r²SCAN gives the (201) C3Hf2Ta2 surface (space group C2/m, no. 12) (Hf termination above C) a surface energy of 2.59 J/m2. r²SCAN predicts that the (110) B3V2 surface (space group Cmcm, no. 63) (V termination above V and B) has a surface energy of 4.04 J/m2. r²SCAN gives the (101) CrH2 surface (space group I4/mmm, no. 139) (H termination above Cr) a surface energy of 0.67 J/m2. r²SCAN gives the (001) Bi2FeO8Sb surface (space group Cmmm, no. 65) (a half layer of FeO2 termination above Bi) a surface energy of 0.40 J/m2. r²SCAN predicts that the (310) O4SnZn2 surface (space group Cmmm, no. 65) (a half layer of O termination above Zn, a half layer of O and Sn) has a surface energy of 1.00 J/m2. r²SCAN predicts that the (10-11) Au2Sr3 surface (space group R-3, no. 148) (Au termination above Sr) has a surface energy of 0.47 J/m2. r2SCAN+rVV10 gives the (001) surface of CaY4Bi5 (space group Immm) (ending in half a plane of CaBi over Y) a surface energy of 0.91 J/m2. r²SCAN gives the (11-22) HHoSe surface (space group P-6m2, no. 187) (HHoSe termination above HHoSe) a surface energy of 1.12 J/m2. r²SCAN gives the (110) Hf3O8Sr2 surface (space group C2/m, no. 12) (O termination above O and Sr) a surface energy of 1.14 J/m2. r²SCAN gives the (10-11) surface of YbB2 (space group P6/mmm) (ending in B over Yb) a surface energy of 1.66 J/m2. r²SCAN gives the (10-2) K6O7Ti2 surface (space group P2_1/c, no. 14) (KO termination above K) a surface energy of 0.36 J/m2. r²SCAN gives the (101) CaPt2Si2 surface (space group P4/nmm, no. 129) (a half layer of Ca termination above PtSi) a surface energy of 1.16 J/m2.